At the r2SCAN meta-GGA level, CoCaAs2 (P4/nmm) shows a Ca 3d projected DOS at the Fermi level (states/eV per Ca atom) of 0.28, a Co 3d projected DOS at the Fermi level (states/eV per Co atom) of 0.68, an As 4s projected DOS at the Fermi level (states/eV per As atom) of 0.018 and an As 4p projected DOS at the Fermi level (states/eV per As atom) of 0.36.
At the r2SCAN meta-GGA level, ScRhCuZn (F-43m) shows an avg. Bader charge (Sc) of 1.57 e, an avg. Bader charge (Rh) of -1.22 e, an avg. Bader charge (Cu) of -0.44 e and an avg. Bader charge (Zn) of 0.09 e.
At the r2SCAN meta-GGA level, dipotassium imidodisulfonate (C2/c) shows a hole mass 2° off the c-axis of 11 m_e, an effective mass of holes at 2° to the bc-plane normal of 16 m_e and a mh* (∥ b) of 46 m_e.
At the r2SCAN meta-GGA level, Ru2Ni7La3 (R-3m) shows a DOS(EF) of 0.52 per eV per atom.
According to r2SCAN meta-GGA, BiGa4Au3Ca2 (P-4m2) has a minimum Au–Ga interatomic distance of 2.47 Å, a minimum Ga–Bi interatomic distance of 2.81 Å and a minimum Ca–Au interatomic distance of 3.34 Å.
According to r2SCAN meta-GGA, Zn5Pt4Sr2 (Fmmm) has a reflectance at a wavelength of 450 nm of 51 %, a reflectance at a wavelength of 550 nm of 56 %, a reflectance at a wavelength of 633 nm of 60 % and a reflectance at a wavelength of 650 nm of 61 %.
According to r2SCAN+rVV10 shifted to the HSE06 gap, C14H10Cu2N6O (Pc) has a calculated onset energy in excess of the band gap Eg of 0.04 eV, a photon energy at which the direct absorption coefficient reaches 10 μm⁻¹ of 2.40 eV, a direct optical absorption coefficient α at λ = 589 nm of 0.00 per μm and a photovoltaic efficiency limit of a 0.5 μm film from direct optical transitions of 15.9 %.
At the r2SCAN+rVV10 level, Ce3MnBi5 (P63/mcm) shows a minimum Mn–Bi interatomic distance of 2.95 Å, a shortest Bi–Bi distance of 3.22 Å and a minimum Ce–Bi interatomic distance of 3.23 Å.
At the r2SCAN shifted to the HSE06 gap level, OsSr2N4 (P2_1/m) shows a refractive index in the long-wavelength limit of 2.36, an electronic part of the relative permittivity (εel) of 5.57, a 589 nm refractive index of 2.52, a static electronic birefringence of 0.081, a refractive-index anisotropy at 589 nm of 0.103 and a νd of 9.9.
At the r2SCAN meta-GGA level, KCu3O10As2 (C2/m) shows a net magnetization of 0.11 T.
According to r2SCAN meta-GGA, Sc8Y (I4/mmm) has a shortest Sc–Sc distance of 3.24 Å and a minimum Y–Sc interatomic distance of 3.38 Å.
At the r2SCAN+rVV10 level, Er3HoTl4S8 (R-3m) shows an effective hole mass parallel to the ab plane of 0.63 m_e and a m*h,∥c of 0.19 m_e.
At the r2SCAN meta-GGA level, K2Na(O2)4 (P-1) shows an E_VBM − E_VBM(opposite spin) of 0.60 eV and an energy of the other spin channel's band edge above the conduction band minimum of 4.20 eV.
At the HSE06 hybrid DFT level, K3CrO3F3 (R3) shows a calculated lowest direct bandgap of 4.02 eV and a bandgap calculated with spin–orbit coupling (SOC) of 4.02 eV.
According to r2SCAN meta-GGA, Au3Pd2Sr3 (Cmcm) has a plasma energy of 2.99 eV, an rms electron group velocity at EF of 5.26 ×10⁵ m/s, a product of electrical resistivity ρ and carrier mean free path λ of 31.6 ×10⁻¹⁶ Ω m², a minimum plasma energy ħω_p of 2.65 eV, a maximum plasma frequency of 3.39 eV and a figure of merit ρλ along the optimal transport axis of 28.6 ×10⁻¹⁶ Ω m².
At the r2SCAN meta-GGA level, IrRhMnHf (F-43m) shows a compression modulus of 202 GPa.
According to r2SCAN meta-GGA, Sn9Ca2Sr (P4/mmm) has a Ca NQCC (absolute value) of 0.166 MHz and a maximum calcium nuclear quadrupole resonance (NQR) frequency of 0.036 MHz.
According to r2SCAN+rVV10, C18H12N2O6 (P-1) has a n(C 2p) per atom summed over filled states of 2.7, a centroid of the occupied C 2p PDOS (E_VBM = 0) of -4.98 eV, a n(H 1s) per atom summed over filled states of 0.7, a centroid of the occupied H 1s PDOS (E_VBM = 0) of -6.04 eV, a n(O 2p) per atom summed over filled states of 4.3 and a centroid of the occupied O 2p PDOS (E_VBM = 0) of -4.11 eV.
According to r2SCAN+rVV10, rock salt europium monosulfide has a stiffness matrix element C11 of 152 GPa, a stiffness matrix element C12 of 9.7 GPa and a stiffness matrix element C44 of 29.9 GPa. In the lab, it shows a C11 of 131 GPa (cubic, 77 K), a C12 of 11 GPa (cubic, 77 K) and a C44 of 27.3 GPa (NaCl type, single crystal).
At the r2SCAN+rVV10 level, C13H14ClN3O3 (P-1) shows a calculated lowest direct bandgap of 2.72 eV.
At the r2SCAN meta-GGA level, BaLi2GeS4 (I-42m) shows a minimum Ge–S interatomic distance of 2.22 Å, a minimum Li–S interatomic distance of 2.53 Å and a minimum Ba–S interatomic distance of 3.18 Å.
At the HSE06 hybrid DFT level, K2(O2)Cl (I4/mmm) shows a max abs(m) in O atomic spheres of 0.31 μ_B.
According to r2SCAN+rVV10, Fr2NiPo2 (Immm) has a minimum Ni–Po interatomic distance of 2.64 Å and a minimum Fr–Po interatomic distance of 3.93 Å.
According to r2SCAN meta-GGA, NiMg2Sc (Cmcm) has a mean Bader atomic volume of scandium of 14.5 Å³, a mean Bader atomic volume of magnesium of 10.3 Å³ and a mean Bader atomic volume of nickel of 38.7 Å³.
At the r2SCAN meta-GGA level, Ca8CuGa2 (C2/m) shows an imaginary part of the dielectric constant due to interband transitions at 3 eV of 5.4 and an imaginary part of the dielectric constant due to interband transitions at 5 eV of 3.3.
According to r2SCAN meta-GGA, PdBaGe2 (Pmmn) has an atomic volume of 24 Å³ per atom.
At the r2SCAN+rVV10 level, Sn2YSe4 (Cmcm) shows an imaginary part of the dielectric constant due to interband transitions at 3 eV of 12 and an imaginary part of the dielectric constant due to interband transitions at 5 eV of 8.2.
At the r2SCAN meta-GGA level, NiZrBC (P4/nmm) shows a DOS(EF) of 0.48 per eV per atom.
According to r2SCAN meta-GGA, GaPtIrTi (I-4m2) has a formation energy of -0.9 eV/atom.
According to r2SCAN meta-GGA, Cu10YSr (Pmmm) has a plasma energy of 5.20 eV, an rms electron group velocity at EF of 5.73 ×10⁵ m/s, a product of electrical resistivity ρ and carrier mean free path λ of 11.9 ×10⁻¹⁶ Ω m², a minimum plasma energy ħω_p of 3.81 eV, a maximum plasma frequency of 6.92 eV and a figure of merit ρλ along the optimal transport axis of 7.26 ×10⁻¹⁶ Ω m².
At the r2SCAN+U+rVV10 shifted to the HSE06 gap level, GeV2Br6 (C2/m) shows a photon energy at which the direct absorption coefficient reaches 1 μm⁻¹ of 3.42 eV, a calculated onset energy in excess of the band gap Eg of 0.10 eV, a photon energy at which the direct absorption coefficient reaches 10 μm⁻¹ of 3.84 eV, a direct optical absorption coefficient α at λ = 589 nm of 0.00 per μm and a photovoltaic efficiency limit of a 0.5 μm film from direct optical transitions of 1.6 %.
At the r2SCAN meta-GGA level, Pb3Zr5Te (P6_3/mcm) shows a n(Te 5s) per atom summed over filled states of 1.6, an occupied Te 5s band center relative to the Fermi level of -13.24 eV, a n(Te 5p) per atom summed over filled states of 4.2 and an occupied Te 5p band center relative to the Fermi level of -4.98 eV.